* tetragonal Ag2 Ga1 Zn1 in P4/mmm, No. 123: DFT-r2SCAN Im ε_inter at ħω = 0.5 eV 36, Im ε_inter at ħω = 0.75 eV 43, Im ε_inter at ħω = 1 eV 37, Im ε_inter at ħω = 1.25 eV 35, Im ε_inter at ħω = 1.5 eV 28, Im ε_inter at ħω = 2 eV 20
* CuPd2S4 in Cmmm: DFT-HSE06 calculated electronic band gap 0.0 eV
* orthorhombic Cr5 Rh6 V1 in Immm, No. 71: DFT-r2SCAN average volume per atom 14 Å³/atom
* monoclinic Ag1 Bi6 S9 in C2/m, No. 12: r2SCAN+rVV10 barycentre of the filled part of the S 3p band referenced to the Fermi energy -3.92 eV